Ni2IrNb2Ta in #139 was studied in SOGGA, where its mean atomic volume equals 14.4 Å³/atom.
InAl4NPAs3 in #8 was studied in GFN1-xTB (tight binding) (remark: without LO-TO splitting), where its highest Γ-point phonon frequency equals 523 cm⁻¹.
Within GGA-PBEsol, BeCdSSe in #156 is found to have an ε_s of 8.9.
Within PET-MAD-S 1.6 (machine-learned potential), NaSrInF6 in P312 is found to have a frequency of the lowest Γ-point optical mode (negative values denote imaginary frequencies) of 63.58 cm⁻¹.
Within r²SCAN, ordered Sn2.5Si1.5Pb in #160 (same cell size and shape as Sn5Ge2Si3) (remark: without LO-TO splitting) is found to have a highest Γ-point phonon frequency of 378 cm⁻¹.
Within r²SCAN, Cs3SbF6 in R3 is found to have an ε_s of 9.6.
AlCuCoHf in #25 (same cell size and shape as TiCoCuAl) was studied in HSE06, where its DOS within ~0.2 eV of E_F equals 0.441 states/eV per atom and its mean Fermi velocity ⟨v_F⟩ equals 5.321 10⁵ m/s.
In2CdGeAs4 in #121 (same cell size and shape as CdIn2SiAs4) was studied in HSE06, where its calculated bandgap equals 0.57 eV.
GeBi2S4 in R-3m was studied in r²SCAN (remark: doubtful), where its harmonic mean of the directional hole effective masses equals 0.431 m_e.
InTl3K2Cl6 in #5 was studied in DD-RSH-CAM+SOC, where its calculated bandgap equals 4.28 eV.
Within r²SCAN, ordered Ta5Si0.5Ge0.5 in #12 (remark: doubtful) is found to have an energy of mixing ΔE_mix (reference states: Ta5Ge and Ta5Si, both in space group Cmmm) of 0.896 meV atom⁻¹.
Pd5Mn in #189 was studied in HSE06 (remark: not the ground state), where its frequency of the lowest Γ-point optical mode (negative values denote imaginary frequencies) equals 90.81 cm⁻¹.